Calculated properties

* SnPtS4, sheet: DFT (PBEsol) ionization energy 6.13 eV
* As$_2$S$_3$ (arsenious sulfide), 2D sheet, in-plane uniaxial ε = +2%, ⊥ shortest lattice translation: PBEsol+D3(BJ) ionization energy 5.65 eV
* ZrSe$_3$ (zirconium triselenide), 2D sheet, both in-plane lattice constants changed by +1.6%: DFT-LDA ionization energy 5.51 eV
* Sn$_2$HfS$_3$Se$_3$, 2D sheet: DFT-LDA (remark: doubtful) ionization energy 6.45 eV
* Sb$_4$Se$_3$Te$_3$, 2D sheet: r2SCAN meta-GGA (remark: doubtful) ionization energy 5.09 eV
* PtZrSSe3, sheet, +1.5% biaxial strain in its plane: HSE06@PBE (remark: doubtful) ionization energy 5.97 eV
* Mo2SeTe3, sheet, +1% uniaxial strain in its plane, at right angles to a shortest lattice vector: r2SCAN meta-GGA (remark: doubtful) ionization energy 4.94 eV
* SnSb$_2$Te$_4$, 2D sheet: r2SCAN meta-GGA ionization energy 4.97 eV
* Sn$_2$Pb$_2$I$_7$Br, 2D sheet, both in-plane lattice constants changed by +4%: DFT-LDA (remark: doubtful) ionization energy 6.49 eV
* BiSbS3, sheet: DFT (PBE) (remark: doubtful) ionization energy 6.12 eV
* Hf6S10TeSe, sheet, +2% biaxial strain in its plane: HSE06 hybrid DFT ionization energy 6.37 eV
* GeSe, sheet: r2SCAN meta-GGA (remark: doubtful: it relaxed to a cell whose proportions differ from the given one's by over 8%) ionization energy 5.11 eV
* GeBiGaSe$_4$, 2D sheet: DFT (PBEsol) ionization energy 5.18 eV
* InCl (indium monochloride), 2D sheet: revPBE ionization energy 5.27 eV
* GaInTe$_2$, 2D sheet: r2SCAN meta-GGA (remark: doubtful) ionization energy 5.64 eV
* GaSe (gallium monoselenide), 2D sheet, both in-plane lattice constants changed by +0.8%: DFT (PBE) ionization energy 5.78 eV
* GaSBr, 2D sheet, both in-plane lattice constants changed by +0.5%: PBE0@PBE ionization energy 7.34 eV
* Sn2SSe, sheet: HSE06 hybrid DFT (remark: doubtful: the k-points may have missed a band edge, or a crossing of bands) ionization energy 4.49 eV
* PtZrS$_2$Se$_2$, 2D sheet: MS2 (remark: doubtful) ionization energy 6.06 eV
* Sb$_3$InSe$_2$Te$_4$, 2D sheet: DFT-LDA (remark: doubtful) ionization energy 5.22 eV
* GeNBr, 2D sheet: HSE06 hybrid DFT ionization energy 7.26 eV
* SnYSbS$_4$, 2D sheet: DFT (PBEsol) (remark: doubtful) ionization energy 5.60 eV
* Bi2Te3, sheet: HSE06 hybrid DFT ionization energy 5.72 eV
* Bi$_2$Sb$_2$Te$_3$Se$_3$, 2D sheet: HSE06@PBE ionization energy 5.53 eV
* PtSnSe$_4$, 2D sheet, in-plane uniaxial ε = +1.2%, ⊥ shortest lattice translation: r2SCAN meta-GGA ionization energy 5.82 eV
* Ga4N3Cl3, sheet, +2% uniaxial strain along a shortest lattice vector: HSE06@PBE (remark: doubtful) ionization energy 7.52 eV
* ZrTe$_2$I$_2$, 2D sheet: r2SCAN meta-GGA ionization energy 5.59 eV
* ZrSe$_2$ (zirconium(IV) selenide), 2D sheet, cell parameters taken from SnSe$_2$: HSEsol ionization energy 6.23 eV
* Sn$_3$ZrS$_8$, 2D sheet, uniaxial strain of +1.5% in the sheet plane, transverse to the shortest primitive vector, no Poisson relaxation: DFT (PBE) ionization energy 6.63 eV
* AlBSb$_2$, 2D sheet: DFT-LDA ionization energy 4.91 eV
* MoS$_2$ (moly disulfide), 2D sheet, uniaxial Δa/a$_0$ = +1.5%, with a the shortest lattice vector: DFT (PBE) ionization energy 5.91 eV
* BiSnSbS$_4$, 2D sheet: DFT-LDA (remark: doubtful) ionization energy 5.98 eV